{"formula": "ordered Hf₀.₅Zr₀.₅O₂", "sg": "No. 7", "case": "Sr-Y pair (SrHf–YHf), polar orthorhombic phase, Hf and Zr in alternate (001) planes, charge 0, spin 1/2, about C1 symmetry, nucleus: Sr with 8 O at 2.34 to 2.86 Å, part of the defect, 2.45 Å from the atom with the most spin", "xc": "HSE06", "remark": "a lower, rearranged state exists; the isotropic part lacks core polarization", "principal HFCC A(⁸⁷Sr), smallest in magnitude [MHz]": -0.69, "principal HFCC A(⁸⁷Sr), intermediate in magnitude [MHz]": 1.23, "largest-magnitude principal value of the ⁸⁷Sr hyperfine tensor [MHz]": 1.28}